[r2SCAN+rVV10] bcc Cs(110) grown on zircon GdVO4(110): minimum distance across the interface d_min = 2.82 Å, interface dipole potential step ΔV = -2.51 eV
[r2SCAN+rVV10] tetragonal Fe2B(101) grown on enargite-type Cu3PSe4(110): minimum distance across the interface d_min = 2.07 Å, interface dipole potential step ΔV = -0.50 eV
[r2SCAN+rVV10] P21212 Pd7Se4(010) on P42/mnm TiO2(101): minimum distance across the interface d_min = 2.15 Å, interface dipole potential step ΔV = -0.11 eV
[r2SCAN+rVV10] orthorhombic TiSi(210) grown on orthorhombic Mg2SiO4(010): minimum distance across the interface d_min = 1.93 Å, interface dipole potential step ΔV = 1.12 eV
[r2SCAN+rVV10] tetragonal TiAl(101) grown on SiO2(101) (I-42d): minimum distance across the interface d_min = 2.06 Å
[r2SCAN+rVV10] hexagonal La(0001) grown on tetragonal HgI2(001): minimum distance across the interface d_min = 3.14 Å, interface dipole potential step ΔV = -1.15 eV
[r2SCAN+rVV10] hexagonal Y5Ge3(10-10) grown on orthorhombic AlInN2(110) [wurtzite (10-10)]: minimum distance across the interface d_min = 2.25 Å, interface dipole potential step ΔV = -0.48 eV
[r2SCAN+rVV10] NaCl-type NaI(100) grown on trigonal GeO2(10-11): minimum distance across the interface d_min = 2.13 Å
[r2SCAN+rVV10] cubic ScAl3(100) grown on tetragonal LaOBr(001): minimum distance across the interface d_min = 2.76 Å, interface dipole potential step ΔV = 0.38 eV
[r2SCAN+rVV10] face-centered cubic Rh(100) grown on cubic CaO(100): minimum distance across the interface d_min = 2.34 Å, interface dipole potential step ΔV = 2.77 eV
[r2SCAN+rVV10] cubic LaPb3(100) grown on tetragonal BaWO4(001): minimum distance across the interface d_min = 2.56 Å, interface dipole potential step ΔV = 0.74 eV
[r2SCAN+rVV10] C2/m Ni3Sn4(001) on P-4m2 AlGaAs2(001) [zincblende (100)]: minimum distance across the interface d_min = 2.32 Å, interface dipole potential step ΔV = -0.15 eV
[r2SCAN+rVV10] tetragonal TiSb2(112) grown on orthorhombic CaSc2O4(100): minimum distance across the interface d_min = 1.95 Å, interface dipole potential step ΔV = 2.04 eV
[r2SCAN+rVV10] face-centered cubic Pt(100) grown on cubic RbF(100): minimum distance across the interface d_min = 3.72 Å, interface dipole potential step ΔV = 0.85 eV
[r2SCAN+rVV10] tetragonal MoSi2(001) grown on rhombohedral MgPdF6(01-12): minimum distance across the interface d_min = 1.61 Å, interface dipole potential step ΔV = -2.75 eV
[r2SCAN+rVV10] hexagonal Nb3S4(10-10) grown on cubic PtP2(110): minimum distance across the interface d_min = 2.16 Å, interface dipole potential step ΔV = -1.45 eV
[r2SCAN+rVV10] tetragonal ZrSiS(001) grown on cubic CoAl2O4(100): minimum distance across the interface d_min = 2.15 Å, interface dipole potential step ΔV = -0.65 eV
[r2SCAN+rVV10] P-Ti3AlC(110) grown on trigonal SrMg2N2(10-11): minimum distance across the interface d_min = 1.90 Å, interface dipole potential step ΔV = 1.33 eV
[r2SCAN+rVV10] Fm-3m YSe(100) on P-3m1 Ho2O2Se(01-11): minimum distance across the interface d_min = 2.14 Å, interface dipole potential step ΔV = -0.16 eV
[r2SCAN+rVV10] body-centered cubic W(110) grown on cubic HgF2(110): minimum distance across the interface d_min = 1.93 Å, interface dipole potential step ΔV = -0.89 eV
[r2SCAN+rVV10] trigonal Ta2C(01-11) grown on chalcopyrite AgGaTe2(103): minimum distance across the interface d_min = 2.30 Å, interface dipole potential step ΔV = 0.04 eV
[r2SCAN+rVV10] cubic ScAs(100) grown on orthorhombic InS(100): minimum distance across the interface d_min = 2.68 Å, interface dipole potential step ΔV = -0.89 eV
[r2SCAN+rVV10] anti-ThCr2Si2-type La2BiO2(103) grown on tetragonal MgF2(100): minimum distance across the interface d_min = 2.06 Å, interface dipole potential step ΔV = -1.07 eV
[r2SCAN+rVV10] NiAs-type RhTe(10-10) grown on SiO2(100) (P4_12_12): minimum distance across the interface d_min = 2.00 Å